Simulation summary

Compound	Symmetry	Case	measured	Method	Remark	Result
trigonal W4SSe7	P3m1, No. 156	biaxially strained by -2.4% in the (0001) plane	-	GFN1-xTB (tight binding)	-	directionally averaged hole effective mass (harmonic mean) 1.225 m_e; elastic strain energy 14.46 meV per atom; mean in-plane stress σ_∥ (positive = tensile) -5.442 GPa
rhombohedral gallium phosphide (GaP)	R-3m, No. 166	biaxially strained by +1% in the (11-20) plane	unstrained GaP (F-43m): hole mass = 0.6 m_e (weighted average)	PBE+D4	-	directionally averaged hole effective mass (harmonic mean) 0.211 m_e; elastic strain energy 2.265 meV per atom; mean in-plane stress σ_∥ (positive = tensile) 1.767 GPa
monoclinic SnSi3O8	C2, No. 5	-	-	PBE	-	directionally averaged hole effective mass (harmonic mean) 3.433 m_e
Ga4AlP4As	Imm2	+0.8% biaxial strain in the (001) plane	-	PBEsol	-	directionally averaged hole effective mass (harmonic mean) 0.208 m_e; elastic strain energy 0.976 meV per atom; mean in-plane stress σ_∥ (positive = tensile) 1.032 GPa
ScAlN2	P3m1	at 10 GPa	-	PBE	-	directionally averaged hole effective mass (harmonic mean) 0.408 m_e
monoclinic In4AlGaSe3S3	Cm, No. 8	biaxially strained by +2% in the (001) plane	-	PBE+D3(BJ)	-	directionally averaged hole effective mass (harmonic mean) 0.371 m_e; elastic strain energy 3.780 meV per atom; mean in-plane stress σ_∥ (positive = tensile) 1.286 GPa
tetragonal Ga5P2As2Sb	I-4m2, No. 119	-	-	PBEsol	-	directionally averaged hole effective mass (harmonic mean) 0.103 m_e
orthorhombic barium zirconium titanium oxide (Ba2ZrTiO6)	Amm2, No. 38	biaxially strained by +3% in the (001) plane	-	PBE	-	directionally averaged hole effective mass (harmonic mean) 1.316 m_e; elastic strain energy 21.92 meV per atom; mean in-plane stress σ_∥ (positive = tensile) 7.554 GPa
Na3V6N11	P4bm	at 5 GPa	-	r2SCAN+rVV10	-	directionally averaged hole effective mass (harmonic mean) 1.473 m_e
monoclinic CdIn2Se2Te2	C2, No. 5	-	-	LDA	-	directionally averaged hole effective mass (harmonic mean) 0.129 m_e
tetragonal MgGe2Sn3O6	P4mm, No. 99	-	-	rev-vdW-DF2	-	directionally averaged hole effective mass (harmonic mean) 1.405 m_e
hexagonal tungsten molybdenum oxide (WMoO6)	P6/mmm, No. 191	-	-	PBEsol	doubtful: the gap is so narrow that the bands may be inverted	directionally averaged hole effective mass (harmonic mean) 1.897 m_e
rhombohedral GeSb2S4	R3m, No. 160	ε_[0001] = -1%, uniaxial	-	r2SCAN+rVV10	doubtful: the gap is so narrow that the bands may be inverted	directionally averaged hole effective mass (harmonic mean) 1.575 m_e
Al2O3	Pna21	+2% biaxial strain in the (001) plane, other dimensions held	-	PBEsol	doubtful	directionally averaged hole effective mass (harmonic mean) 1.453 m_e
trigonal GeHfO4	P-3m1, No. 164	P3m1 chemical order, 38% hetero-pairs	-	r2SCAN	-	directionally averaged hole effective mass (harmonic mean) 1.562 m_e; configurational energy (P-6m2 ordering taken as zero) 66.84 meV per atom
GeF2	P212121	+1% biaxial strain in the (100) plane	-	PBE	-	directionally averaged hole effective mass (harmonic mean) 2.376 m_e
rhombohedral lanthanum lutetium aluminum oxide (LaLuAl2O6)	R32, No. 155	-	-	r2SCAN	doubtful	directionally averaged hole effective mass (harmonic mean) 0.982 m_e
pyrochlore Cd2Sb2O7	-	-	-	PBEsol	doubtful: the differences between the cells may be largely numerical noise or rounding	directionally averaged hole effective mass (harmonic mean) 2.839 m_e
trigonal ScInCS	P3m1, No. 156	-	-	r2SCAN+rVV10	doubtful	directionally averaged hole effective mass (harmonic mean) 0.354 m_e
rhombohedral Zn5S3Se2	R3m, No. 160	at 3 GPa	-	PBEsol+D3(BJ)	-	directionally averaged hole effective mass (harmonic mean) 0.363 m_e
Mg3Zr2O7	Cmc21	-	-	PBEsol	doubtful	directionally averaged hole effective mass (harmonic mean) 2.665 m_e
trigonal Ge3N4	P31c, No. 159	-	-	PBE	doubtful	directionally averaged hole effective mass (harmonic mean) 1.404 m_e
tetragonal Ga2Al2B3As7	I-4m2, No. 119	-	-	PBEsol	-	directionally averaged hole effective mass (harmonic mean) 0.188 m_e
monoclinic zirconium chloride (ZrCl4)	P2/c, No. 13	-	-	LDA	doubtful	directionally averaged hole effective mass (harmonic mean) 1.750 m_e
tetragonal lithium cadmium oxide (Li6CdO4)	P4_2/nmc, No. 137	-	-	PBEsol+U	-	directionally averaged hole effective mass (harmonic mean) 1.646 m_e
lonsdaleite (C)	P63/mmc	at 2 GPa	C (diamond, Fd-3m): hole mass = 1.1 m_e (single crystal, effective mass from Hall data, natural p-type, Hall measurements)	LDA (VWN)	-	directionally averaged hole effective mass (harmonic mean) 0.463 m_e
tetragonal Al2GaBAs4	P-42m, No. 111	-	-	PBEsol	-	directionally averaged hole effective mass (harmonic mean) 0.177 m_e
monoclinic Li4GeCO6	C2, No. 5	at 4 GPa	-	mBJ	-	directionally averaged hole effective mass (harmonic mean) 2.268 m_e
trigonal cadmium mercury zinc sulfide (CdHgZn2S4)	P3m1, No. 156	biaxially strained by +2% in the (0001) plane	-	PBEsol+D3(BJ)	-	directionally averaged hole effective mass (harmonic mean) 0.438 m_e; elastic strain energy 5.707 meV per atom; mean in-plane stress σ_∥ (positive = tensile) 2.046 GPa
hexagonal sodium lithium oxide (NaLiO2)	P6_3/mmc, No. 194	-	-	optB86b-vdW	doubtful	directionally averaged hole effective mass (harmonic mean) 2.291 m_e
SiC	P-6m2	+1.2% biaxial strain in the (0001) plane	unstrained SiC (phase not stated): hole mass = 1 m_e (mean value)	GFN1-xTB (tight binding)	doubtful	directionally averaged hole effective mass (harmonic mean) 1.740 m_e
rhombohedral magnesium zinc oxide (Mg4Zn3O7)	R3m, No. 160	at 2 GPa	-	PBE	-	directionally averaged hole effective mass (harmonic mean) 1.228 m_e